Simulation summary

Crystal  Space group  Case  Functional  Remark  Result
CuMgO₂  I4₁/amd, tetragonal  T/K = 300  r²SCAN  -  κ-weighted median phonon group velocity for transport along the least conductive direction 3.1 km s⁻¹; median lifetime of heat-carrying phonons along the direction of lowest thermal conductivity 110 ps
PtGeSe  Pca2₁, orthorhombic  -  r2SCAN with spin–orbit coupling  The undoped crystal's own electrons and holes change the coefficient by 10 μV/K or more up to 10¹⁸ per cm³ at 600 K and up to 10¹⁹ at 900 K, and the second set's often at heavier doping and lower temperature too. Those values, of which some even have their sign reversed, hang on the gap, and on giving electrons and holes the same relaxation time. r2SCAN usually makes a gap too narrow. HSE06 gives these bands a gap of 0.86 eV  Seebeck coefficient S of the undoped material at 300 K -303 μV K⁻¹; Seebeck coefficient S of the undoped material at 600 K -154 μV K⁻¹; Seebeck coefficient S of the undoped material at 900 K -111 μV K⁻¹